At the r²SCAN-D4//ωB97X-D3(BJ) level, the gas-phase protolysis V(N(CH3)2)4 + N2H4 → V(N(CH3)2)3(NH2NH) + HN(CH3)2 (remark: the same calculation in ωB97M-V missed its lab check on activation energies; part of the path wasn't followed, so the barrier may be higher) shows an activation enthalpy ΔH‡ at 298 K for the doublet pathway from isolated reactants of 49.0 kJ mol⁻¹.

According to HSE06 on r²SCAN geometries, a Zn atom (bonded to 4 O at 1.96 to 2.04 Å) (the higher in coupling of 2 such) in amorphous oxide of In and Zn in the atomic ratio 1:5 (non-defective cell, melt-quench realization 6) (remark: such values missed their lab check; a learned potential made the glass) has a ⁶⁷Zn NQCC (C_Q) of 30.9 MHz.

According to harmonic transition-state theory on rev-vdW-DF2, the reaction Al(EtCp)Cl2* → Al(EtCp)Cl* + Cl* on Al-terminated NiAl(100) (remark: this method missed its lab check on barriers) has a log10 of the reaction probability per incident gas molecule at 300 °C of 0.0.

According to RPBE on rescaled r²SCAN geometries, an unsupported 1.14-nm-thick nanosheet with (110) faces, made of TiSi2 (Cmcm, #63) (20 atomic layers, symmetric Si termination, as-cut d12 = 0.40 Å to the subsurface Si layer, T = 300 K, I ∥ [1-10]) (remark: not checked against measurements) has a ballistic conductance per unit width at E − EF = -0.2 eV of 3.22 G₀/nm, a ballistic conductance per unit width at E − EF = -0.1 eV of 2.80 G₀/nm, a ballistic conductance per unit width at E − EF = +0.1 eV of 3.87 G₀/nm and a ballistic conductance per unit width at E − EF = +0.2 eV of 3.25 G₀/nm.

According to DFT (r2SCAN), the Co-P pair (Co on Cu's site and P on Cu's site) in Cu (Fm-3m) (108-site supercell) (remark: this method missed its lab check on indium's pairs in Cu and Ag; a lower filling of the d orbitals may be missing) has a binding energy of the lowest-energy configuration found (positive = attractive) of 0.009 eV.

At the HISS level, a regular Sn-O bond near the interface of amorphous SiO2 on rutile SnO2(101) (0.8 Å into the rutile SnO2 from interface 1, total charge 0, reaction: Sn-O + H2 → Sn-H + H-O) (remark: one path at one site in one model; the bonds that change differ from those named; not checked against measurements) shows a barrier for the forward reaction of 0.81 eV, an activation energy of the reverse reaction of 1.73 eV and an energy of reaction (final minus initial state) of -0.92 eV.

According to r²SCAN+rVV10 on r²SCAN geometries, (101) cleavage of ZrSi2 (Cmcm, #63) (C49 phase with c < a < b, cleaved so that one atomic plane's atoms go partly to each side, exposing Si on one surface and both Zr and Si on the other) (remark: not checked against measurements; this cut was chosen for its relaxed work, and a flat one may break fewer bonds) has an ideal work of separation W_sep to create two unrelaxed surfaces of 4.35 J m⁻² and a peak cohesive stress in unrelaxed cleavage, approximated by the stress at r2SCAN's peak-stress opening of 26.4 GPa.

At the DFT (r2SCAN) level, a Ga atom (bonded to 5 O; to 4 O without the defect; 2.49 Å from the defect) at interstitial H (charge +1; as a hydroxyl; nearest metals Ga at 2.3 Å, Ga at 2.3 Å, Ga at 2.5 Å, Ga at 2.5 Å and Ga at 3.1 Å) in amorphous Ga2O3 (remark: not checked against measurements; a learned potential made the glass; without the cell's charged background, about 0.2 eV higher per unit of positive charge; with the core hole its sign may differ) shows a Ga 1s BE shift (initial state only) vs. mean Ga BE of the defect-free film of 0.19 eV and a ΔEB(Ga 1s, initial state) with respect to the same site in the defect-free cell of 0.04 eV.

At the r²SCAN+rVV10 level, a Br atom (no bond to the surface; accepting 2 H bonds from N, accepting 2 H bonds from O) of reacted HBr (split into Br (with no bond to the surface) and H (on O)) on AlN(10-10) surface with every topmost Al capped by one OH and every topmost N by one H (adsorbed at a surface density of 1.08 × 10¹⁴ per cm²) (remark: the surface is metastable, as it has a lower form; other products may be lower) shows a minimum H···A hydrogen-bond distance with this atom as acceptor A and N as donor of 2.44 Å, a minimum H···A hydrogen-bond distance with this atom as acceptor A and O as donor of 1.99 Å and a height relative to the topmost heavy atom of the surface before adsorption of 1.4 Å.

At the r²SCAN+rVV10 level, W(110) with 10.6 F atoms per nm² coadsorbed with a pre-existing (2×1) half monolayer of O in three-fold hollow sites (surface unit cell of 1.13 nm²) (remark: a rebuilt layer, which a real surface needn't reach) shows an average Bader charge, before surface modification, on surface W atoms that receive 1 added F of 0.53 e, a mean net atomic charge (Bader) after modification, surface W with 1 added F neighbors of 0.87 e, a mean back-bond length before the modification step for surface tungsten that takes up 1 added F (only bonds to oxygen and tungsten that remain intact) of 2.591 Å and an average bond length d_avg of unbroken back bonds to O and W (modified surface, surface W bonded to 1 added F) of 2.590 Å.

According to r²SCAN on r²SCAN+rVV10 geometries, 2H-WSe2 (P63/mmc) with Sn on 4.17% of the W sites (6.7×10²⁰ cm⁻³) (bulk layered crystal, periodic array of neutral dopants, at the undoped r2SCAN+rVV10 lattice, site symmetry -6m2, no spin-orbit coupling) (remark: not checked against measurements; another form is close in energy, and other methods may prefer it) has a magnetic moment per dopant atom of 2 μB, a local magnetic moment of Sn of 0.01 μB and a magnetic moment on the ligands of Sn of 0.06 μB.

According to PBEsol ΔSCF on HSE06 geometries, a Zr atom (bonded to 7 O at 1.98 to 2.39 Å; 2.9 Å from the defect's centre; 0.9 Å into the amorphous ZrO2 from the interface) at an O vacancy (charge +1; spin moment 1 μB; 2.8 Å into the amorphous ZrO2 from the interface) in a stack of a-ZrO2 on a-SiO2 (remark: atoms' shifts narrowly missed their lab check; one small model of the interface; includes a wider rearrangement of the stack; atoms move off their sites) has a Zr 3d ΔBE (initial-state part, ref. mean BE inside a-ZrO2 without the defect) of 0.01 eV and a core-hole relaxation contribution to the Zr 3d chemical shift vs. the defect-free a-ZrO2 interior average of -0.59 eV.

According to LAK on r²SCAN geometries, an O atom (neighbours Ga at 1.82 Å (which has 4 O), Zn at 1.89 Å (3 O), Ga at 1.91 Å (4 O); 2.81 Å from the defect) at an O vacancy (charge 0; the missing O was bonded to 2 Ga and 1 Zn; nearest metals Zn at 1.4 Å, Ga at 1.7 Å, Ga at 3.0 Å, Ga at 3.1 Å and Ga at 3.4 Å) in amorphous oxide of Ga and Zn in the atomic ratio 1:1 (remark: such values missed their lab check; a learned potential made the glass) has an oxygen-17 quadrupolar coupling C_Q of 4.80 MHz and a quadrupolar asymmetry parameter ηQ of 0.03.

According to DFT (r2SCAN), O vacancy in the vicinity of the a-SiO2/a-Hf0.5Zr0.5O2 interface (at a depth of 1.2 Å in amorphous Hf0.5Zr0.5O2 from interface 1) (remark: one site in one model; shallow levels aren't counted; a nearby site is lower; a lower state of another sort isn't counted; a lower structure may be missing) has a thermodynamically stable charge state with EF at the valence band maximum of amorphous Hf0.5Zr0.5O2 of 2 e and an equilibrium charge state at EF = EC in a-Hf0.5Zr0.5O2 of 0.00 e.

At the optB88-vdW//rev-vdW-DF2 level, CH3N(CH3)CH2CHNCH3 on the Al-terminated (10-11) surface of Ni2Al3 (remark: the same calculation in rev-vdW-DF2 missed its lab check on binding energies) shows a Gibbs adsorption energy within the harmonic approximation at 200 °C and 10 Pa of -1.60 eV, a Gibbs adsorption energy within the harmonic approximation at 300 °C and 10 Pa of -1.28 eV and a Gibbs adsorption energy within the harmonic approximation at 400 °C and 10 Pa of -0.96 eV.

According to r²SCAN+rVV10, the ligand transfer F* + SiCl4 → Cl* + SiFCl3, which hands Cl to a top Al atom (originally bonded to 5 F; already with 1 Cl in place of as many F) on surface site with coordination number 5 on α-AlF3(01-12) (surface unit cell of 1.92 nm²) (remark: not checked against measurements) has a pre-reaction adsorption energy, negative for a bound state of -0.70 eV.

According to RPBE on rescaled rev-vdW-DF2 geometries, subsurface interstitial H under the Mo/Si-terminated tetragonal MoSi2(110) surface (the most weakly bound atom of an adsorbed layer of 9.3 H atoms/nm² (5 per cell), with the others left on the surface, most stable site up to 2.15 Å deep) (remark: the same calculation in rev-vdW-DF2 missed its lab check on pure metals; reference state: metastable, as a structure with two adatoms bonded lies lower) has an energy difference ΔE with respect to H at the surface adsorption site of 1.10 eV.

At the TASK on r²SCAN geometries level, AlAs (space group F-43m) doped with Be to 1.4×10²¹ cm⁻³ (6.25% substitution of Al) (neutral dopants in a periodic supercell, undoped r2SCAN lattice parameters, without SOC) (remark: not checked against measurements) shows a band velocity at the Fermi surface normalized to the undoped band's (corrected for the dopant array's band folding) of 1.01, an unfolded-band spectral weight at kF of 92 %, a Be band character at EF of 2.0 % and a projection of the pristine host band onto the atom the dopant replaces, at the Fermi surface of 1.0 %.

At the LAK on r²SCAN geometries level, an O atom (bonded to 2 In and 1 Ga; 2.64 Å from the defect) at an O vacancy (charge +2; the missing O was bonded to 2 In and 2 Ga; nearest metals Ga at 2.3 Å, Ga at 2.3 Å, In at 2.4 Å, In at 2.4 Å and In at 3.6 Å) in amorphous oxide of In and Ga in the atomic ratio 2:1 (remark: such values missed their lab check; a learned potential made the glass) shows an oxygen-17 quadrupolar coupling C_Q of 5.62 MHz.

According to hybrid DFT (HSE06), a defect pair of a hydrogen interstitial defect and yttrium substituting for hafnium in monoclinic HfO2 (charge -1, spin 1/2, about C1 symmetry, nucleus: Hf with 7 O at 2.05 to 2.24 Å, 3.54 Å from the atom with the most spin) (remark: hardly checked against measurements for such a metal; this charge is never the stable one; the orbital term is left out, and may be large; the isotropic part lacks core polarization) has an isotropic hyperfine coupling constant of ¹⁷⁷Hf of 13.5 MHz and a ¹⁷⁷Hf anisotropic hyperfine parameter b (A∥ = a + 2b) of -0.39 MHz.

According to finite-field PBEsol, those unreacted O-H bonds that were held in place (7 per cell) around the step O-MoCl4* + NH3 → O-MoCl3(NH2)* + HCl (earlier: MoCl5 binds at O-H and loses Cl as HCl) on (101) surface of α-cristobalite SiO2 with 4.9 Q³ silanols/nm² (1.6 nm² supercell) (remark: not checked against measurements; each bond is taken as a local mode) has a total IR absorption intensity of these bonds' stretches in the step's initial state (E-field along the surface normal) of 323 km/mol.

According to ωB97M-V//ωB97X-D3(BJ), the gas-phase ligand exchange Sc(Me-amd)3 + AlH3 → ScH(Me-amd)2 + AlH2(Me-amd) (Me-amd: N,N'-dimethylacetamidinate) (remark: not checked against measurements) has an enthalpy of reaction at 298 K of -7.1 kJ mol⁻¹, a ΔrG(100 °C, 1 bar) of -20.7 kJ mol⁻¹, a ΔrG(200 °C, 1 bar) of -25.2 kJ mol⁻¹, a ΔrG(300 °C, 1 bar) of -29.8 kJ mol⁻¹ and a ΔrG(400 °C, 1 bar) of -34.6 kJ mol⁻¹.

At the DFT (r2SCAN) level, iridium substituting for tantalum in TaN (P-62m, #189) (most favorable crystallographically distinct site) shows a Bader charge on Ir of -0.22 e, an atomic magnetic moment of iridium of 0 μB, a defect relaxation volume of 0.2 Å3, a nearest Ir–N separation of 2.11 Å and a nearest Ir–Ta separation of 2.42 Å.

According to DFT (r2SCAN), an O atom (bonded to 2 Ga and 1 Zn; 3.26 Å from the defect) at an O vacancy (charge +2; the missing O was bonded to 1 In and 2 Ga; nearest metals Ga at 2.0 Å, In at 2.4 Å, Ga at 3.0 Å, Ga at 3.1 Å and Ga at 3.2 Å) in amorphous multicomponent oxide with In, Ga and Zn cations in a mole ratio of 1:2:1 (remark: not checked against measurements; a learned potential made the glass; without the cell's charged background, about 0.2 eV higher per unit of positive charge; with the core hole its sign may differ) has an O 1s BE shift (initial state only) vs. mean O BE of the defect-free film of 0.33 eV and a ΔEB(O 1s, initial state) with respect to the same site in the defect-free cell of -0.14 eV.